Crystal & Space group & Case & Theory & Remark & Result \\
\hline
HfO2/SiO2 on s-Si0.75Ge0.25(001) (pseudomorphic to Si) & - & Si atom (bonded to 2 H at 1.48 to 1.50 Å, 1 O at 1.65 Å and 1 Ge at 2.38 Å; bonded to the added H; 0.3 Å into the amorphous SiO2 from the Si0.75Ge0.25/SiO2 interface at the channel's lower face) at interstitial H (charge -1; 1.3 Å into the amorphous SiO2 from the Si0.75Ge0.25/SiO2 interface at the channel's lower face) in a stack & PBEsol ΔSCF on HSE06 geometries & atoms' shifts narrowly missed their lab check; one small model of the interface; the alloy is an ordered stand-in; the frozen core made Si's shifts 12% too large in test molecules & ΔBE (Si 2p, same atom, with defect minus without) -0.30 eV; Si 2p binding-energy shift excluding final-state screening, vs. the same atom with no defect -0.52 eV; final-state component of the Si 2p CLS vs. the same atom in the defect-free cell 0.22 eV \\
SiO2 on Si3N4 & - & Si atom (bonded to 4 N at 1.70 to 1.75 Å; 2.8 Å from the defect's centre; 6.2 Å into the amorphous Si3N4 from the other interface) at interstitial Si (charge +2; 6.8 Å into the amorphous Si3N4 from the interface) in a stack & HSE06 ΔSCF & atoms' shifts narrowly missed their lab check; one small model of the interface; includes a wider rearrangement of the stack; a bond of the stack has broken; the frozen core made Si's shifts 12% too large in test molecules; not converged with the cell's size & E_B − ⟨E_B⟩ for Si 2p (average taken inside the amorphous Si3N4 without the defect) 0.31 eV \\
coherent Si0.75Ge0.25/Si(001) heterostructure with Si0.75Ge0.25 strained to the substrate & - & Si atom (bonded to 3 Si at 2.35 to 2.49 Å; 2.1 Å from the defect's centre; 7.5 Å into the Si0.75Ge0.25 from the other interface) at a Si vacancy (charge 0; 7.6 Å into the Si0.75Ge0.25 from the interface) in a stack & PBEsol ΔSCF on HSE06 geometries & atoms' shifts narrowly missed their lab check; one small model of the interface; the frozen core made Si's shifts 12% too large in test molecules & shift in the silicon 2p core-electron binding energy from its mean inside the pristine Si0.75Ge0.25 -0.13 eV; initial-state component of the Si 2p binding-energy shift, referenced to the average peak position inside the pristine Si0.75Ge0.25 0.29 eV; contribution of final-state effects to the silicon 2p XPS peak shift from the mean position inside the Si0.75Ge0.25 without the defect -0.42 eV \\
Al0.25Ga0.75N capped with Si3N4 on its polar surfaces & - & Si atom (bonded to 3 N at 1.75 to 1.85 Å and 2 Si at 2.28 to 2.48 Å; 1.3 Å from the defect's centre; 4.7 Å into the amorphous Si3N4 from the interface at the N face (000-1) of Al0.25Ga0.75N) at an N vacancy (charge -1; 5.3 Å into the amorphous Si3N4 from the interface at the N face (000-1) of Al0.25Ga0.75N) in a stack & HSE06 ΔSCF & atoms' shifts narrowly missed their lab check; one small model of the interface; the frozen core made Si's shifts 12% too large in test molecules & E_B − ⟨E_B⟩ for Si 2p (average taken inside the amorphous Si3N4 without the defect) -1.91 eV \\
SiO2 on Si(111) & - & Si atom (bonded to 4 O at 1.61 to 1.63 Å; 3.4 Å from the defect's centre; 1.7 Å into the amorphous SiO2 from the interface) at interstitial H (charge -1; 2.4 Å into the amorphous SiO2 from the interface) in a stack & PBEsol ΔSCF on HSE06 geometries & atoms' shifts narrowly missed their lab check; one small model of the interface; a bond of the stack has broken; the frozen core made Si's shifts 12% too large in test molecules & ΔBE (Si 2p, same atom, with defect minus without) -0.27 eV; Si 2p binding-energy shift excluding final-state screening, vs. the same atom with no defect -0.27 eV; final-state component of the Si 2p CLS vs. the same atom in the defect-free cell 0.00 eV \\
zinc-blende AlAs & - & nearest-neighbor Si_{Al}–Si_{Al} pair, charge 0, atom: Si with 3 As at 2.40 Å and 3 Al at 2.94 to 2.96 Å, part of the defect & HSE06 ΔSCF on r2SCAN geometries & such values missed their lab check; one k-point can split like atoms by about 0.3 eV; the frozen core may make Si's shifts 10 to 20% too large & Si 2p XPS chemical shift vs. Si on the Al site (q = +1) -1.65 eV \\
SiO2 on GaN(1-100) & - & Si atom (bonded to 3 O at 1.59 to 1.85 Å and 1 Ga at 2.51 Å; 1.8 Å from the defect's centre; 0.9 Å into the amorphous SiO2 from the interface) at an N vacancy (charge +1; 0.6 Å into the GaN from the interface) in a stack & HSE06 ΔSCF & atoms' shifts narrowly missed their lab check; one small model of the interface; atoms move off their sites; the frozen core made Si's shifts 12% too large in test molecules & ΔBE (Si 2p, same atom, with defect minus without) 0.81 eV \\
junction of amorphous HfO2 and amorphous SiO2 between TiN(001) slabs with its oxygen content raised by 1.7 atoms per square nanometer & - & Si atom (bonded to 3 O at 1.66 to 1.69 Å and 1 Ti at 2.87 Å; 1.1 Å from the defect's centre; 3.0 Å into the amorphous SiO2 from the electrode's outer plane) at an O vacancy (2.0 Å into the amorphous SiO2 from the electrode's outer plane) in a stack & r2SCAN ΔSCF & atoms' shifts narrowly missed their lab check; one small model of the interface; the stack has a lower, rebuilt form; the shift's zero is unsure by a few tenths of an eV; the frozen core made Si's shifts 12% too large in test molecules & Si 2p CLS vs. the mean BE 3–5.5 Å from the metal in defect-free a-SiO2 -2.24 eV \\
W(110)/a-SiO2/W(110) (+1.8 O/nm²) & - & Si atom (bonded to 3 O at 1.65 to 1.70 Å and 2 W at 2.61 to 3.08 Å; 1.1 Å from the defect's centre; 2.4 Å into the amorphous SiO2 from the electrode's outer plane) at an O vacancy (1.7 Å into the amorphous SiO2 from the electrode's outer plane) in a stack & r2SCAN ΔSCF & atoms' shifts narrowly missed their lab check; one small model of the interface; the stack has a lower, rebuilt form; the frozen core made Si's shifts 12% too large in test molecules & ΔBE (Si 2p, same atom, with defect minus without) -1.31 eV \\
(100)-oriented orthorhombic Hf0.5Zr0.5O2 on amorphous SiO2 & - & Si atom (bonded to 3 O at 1.62 to 2.17 Å and 1 H at 1.64 Å; bonded to the added H; 0.2 Å into the amorphous SiO2 from the interface) at an O vacancy with added 2 H (charge -2; 0.1 Å into the amorphous SiO2 from the interface) in a stack & PBEsol ΔSCF on HSE06 geometries & atoms' shifts narrowly missed their lab check; one small model of the interface; the alloy is an ordered stand-in; the frozen core made Si's shifts 12% too large in test molecules & E_B − ⟨E_B⟩ for Si 2p (average taken inside the amorphous SiO2 without the defect) -2.40 eV; ΔE_init(Si 2p) relative to the mean binding energy inside defect-free a-SiO2 -1.16 eV; final-state contribution to the Si 2p core-level shift relative to the mean line inside defect-free amorphous SiO2 -1.24 eV \\
zinc-blende GaAs & F-43m & S on As's site next to Si on Ga's site, charge 0, atom: Si with 3 As at 2.44 to 2.45 Å and 1 S at 3.10 Å, part of the defect & r2SCAN ΔSCF & such values missed their lab check; one k-point can split like atoms by about 0.3 eV; the frozen core may make Si's shifts 10 to 20% too large & Si 2p XPS chemical shift vs. Si on the Ga site (q = +1) -1.72 eV; initial-state component of the Si 2p XPS chemical shift, referenced to silicon substituting for gallium in the +1 charge state -1.83 eV; final-state screening term in ΔE_B(Si 2p) relative to Si_Ga(q = +1) 0.11 eV \\
Si4O5N2 on Si(001) & - & Si atom (bonded to 4 Si at 2.34 to 2.37 Å; 2.6 Å from the defect's centre; 7.5 Å into the Si from the other interface) at interstitial H (charge -1; 7.9 Å into the Si from the interface) in a stack & r2SCAN ΔSCF on HSE06 geometries & atoms' shifts narrowly missed their lab check; one small model of the interface; the frozen core made Si's shifts 12% too large in test molecules & ΔBE (Si 2p, same atom, with defect minus without) -0.60 eV \\
coherent Si0.5Ge0.5/Si(001) heterostructure with Si0.5Ge0.5 strained to the substrate & - & Si atom (bonded to 4 Si at 2.35 to 2.63 Å; 2.1 Å from the defect's centre; 1.0 Å into the Si0.5Ge0.5 from the interface) at a Si vacancy (charge -2; 2.1 Å into the Si0.5Ge0.5 from the interface) in a stack & r2SCAN ΔSCF on HSE06 geometries & atoms' shifts narrowly missed their lab check; one small model of the interface; the frozen core made Si's shifts 12% too large in test molecules & ΔBE (Si 2p, same atom, with defect minus without) -0.74 eV \\
cubic Y2O3 & - & nearest-neighbor Si_{Y}–Hf_{Y} pair, charge 0, on the Y site with 6 O at 2.25 to 2.33 Å, atom: Si with 3 O at 1.70 to 1.71 Å and 3 Y at 2.91 to 3.02 Å, part of the defect & PBEsol ΔSCF on r2SCAN geometries & such values missed their lab check; the frozen core may make Si's shifts 10 to 20% too large & Si 2p XPS chemical shift vs. Si on the Y site (q = +1) -1.47 eV \\
nitrided SiO2 on 4H-SiC(11-20) & - & Si atom (bonded to 1 H at 1.78 Å and 4 C at 1.90 to 1.95 Å; bonded to the added H; 6.8 Å into the 4H-SiC from the interface) at interstitial H (charge -1; 6.8 Å into the 4H-SiC from the interface) in a stack & HSE06 ΔSCF & atoms' shifts narrowly missed their lab check; one small model of the interface; the frozen core made Si's shifts 12% too large in test molecules & Si 2p XPS chemical shift from the mean binding energy in the defect-free 4H-SiC interior -0.55 eV \\
amorphous ZrO2 on amorphous SiO2 & - & Si atom (bonded to 1 H at 1.44 Å and 3 O at 1.60 to 1.64 Å; bonded to the added H; 3.0 Å into the amorphous SiO2 from the interface) at interstitial H (charge -1; 2.5 Å into the amorphous SiO2 from the interface) in a stack & PBEsol ΔSCF on HSE06 geometries & atoms' shifts narrowly missed their lab check; one small model of the interface; the frozen core made Si's shifts 12% too large in test molecules; not converged with the cell's size & E_B − ⟨E_B⟩ for Si 2p (average taken inside the amorphous SiO2 without the defect) -1.00 eV; ΔE_init(Si 2p) relative to the mean binding energy inside defect-free a-SiO2 -0.83 eV \\
4H-SiC & P63mc & Pt_{Si}, 4H polytype, charge +2, on the Si site with 4 C at 1.89 to 1.90 Å, atom: Si with 4 C at 1.87 to 1.91 Å, 3.1 Å from the defect & r2SCAN ΔSCF & such values missed their lab check; the frozen core may make Si's shifts 10 to 20% too large & Si 2p core-level shift relative to the same site in the perfect crystal 0.76 eV; ΔE_B(Si 2p) relative to the perfect-crystal Si site average 0.78 eV; initial-state component of the silicon 2p XPS chemical shift, referenced to the same crystallographic site in the defect-free host 0.83 eV; final-state contribution to the Si 2p core-level shift relative to the same site in the perfect crystal -0.07 eV \\
wurtzite AlN & - & nearest-neighbor Si_{Al}–Mg_{Al} pair, charge 0, atom: Si with 4 N at 1.73 to 1.79 Å, part of the defect & PBEsol ΔSCF on r2SCAN geometries & such values missed their lab check; the frozen core may make Si's shifts 10 to 20% too large & Si 2p XPS chemical shift vs. Si on the Al site (q = +1) -0.62 eV \\
corundum (Al2O3) & - & nearest-neighbor Zn_{Al}–Si_{Al} pair, charge 0, atom: Si with 6 O at 1.82 Å, part of the defect & PBEsol ΔSCF on r2SCAN geometries & such values missed their lab check; the frozen core may make Si's shifts 10 to 20% too large & Si 2p XPS chemical shift vs. Si on the Al site (q = +1) -0.60 eV \\
SiO2 on Si0.75Ge0.25(001) strained to Si & - & Si atom (bonded to 3 Si at 2.34 to 2.36 Å and 1 Ge at 2.37 Å; 4.9 Å from the defect's centre; 7.6 Å into the Si0.75Ge0.25 from the interface) at interstitial H (charge +1; 6.8 Å into the Si0.75Ge0.25 from the interface) in a stack & r2SCAN ΔSCF on HSE06 geometries & atoms' shifts narrowly missed their lab check; one small model of the interface; the alloy is an ordered stand-in; the frozen core made Si's shifts 12% too large in test molecules & shift in the silicon 2p core-electron binding energy from its mean inside the pristine Si0.75Ge0.25 0.25 eV \\
HfO2 layer on the (001) surface of silicon & - & Si atom (bonded to 1 O at 1.62 Å, 1 N at 1.84 Å and 2 Si at 2.41 to 2.44 Å; bonded to the added N; 0.8 Å into the Si from the interface) at a Si dangling bond (backed by three Si) with N in place of the Si (charge 0; 1.2 Å into the Si from the interface) in a stack & PBEsol ΔSCF on HSE06 geometries & atoms' shifts narrowly missed their lab check; one small model of the interface; the frozen core made Si's shifts 12% too large in test molecules & ΔBE (Si 2p, same atom, with defect minus without) 0.57 eV; Si 2p binding-energy shift excluding final-state screening, vs. the same atom with no defect 0.46 eV; final-state component of the Si 2p CLS vs. the same atom in the defect-free cell 0.11 eV \\
monoclinic ZrO2 & P21/c & nearest-neighbor Si_{Zr}–Hf_{Zr} pair, charge 0, atom: Si with 4 O at 1.64 to 1.71 Å, part of the defect & PBEsol ΔSCF on r2SCAN geometries & such values missed their lab check; the frozen core may make Si's shifts 10 to 20% too large & Si 2p XPS chemical shift vs. Si on the Zr site (q = 0) 0.03 eV \\
SiO2-capped Si0.5Ge0.5(001) pseudomorphically strained to silicon & - & Si atom (bonded to 2 O at 1.65 to 1.66 Å and 2 Si at 2.30 to 2.32 Å; 2.5 Å from the defect's centre; 0.8 Å into the Si0.5Ge0.5 from the interface) at interstitial H (charge -1; 3.3 Å into the Si0.5Ge0.5 from the interface) in a stack & PBEsol ΔSCF on HSE06 geometries & atoms' shifts narrowly missed their lab check; one small model of the interface; the alloy is an ordered stand-in; the frozen core made Si's shifts 12% too large in test molecules & ΔBE (Si 2p, same atom, with defect minus without) -0.59 eV; Si 2p binding-energy shift excluding final-state screening, vs. the same atom with no defect -0.57 eV; final-state component of the Si 2p CLS vs. the same atom in the defect-free cell -0.02 eV \\
Hf0.5Zr0.5O2/SiO2 on Si(001) & - & Si atom (bonded to 3 O at 1.62 to 1.67 Å and 1 Si at 2.42 Å; 1.3 Å from the defect's centre; 1.1 Å into the amorphous SiO2 from the SiO2/Hf0.5Zr0.5O2 interface nearest the channel's lower face) at an O vacancy (charge 0; 2.3 Å into the amorphous SiO2 from the SiO2/Hf0.5Zr0.5O2 interface nearest the channel's lower face) in a stack & r2SCAN ΔSCF on HSE06 geometries & atoms' shifts narrowly missed their lab check; one small model of the interface; includes a wider rearrangement of the stack; the frozen core made Si's shifts 12% too large in test molecules; includes this model's interface dipole & silicon 2p core-electron binding energy relative to its average inside the Si with the defect absent 2.83 eV \\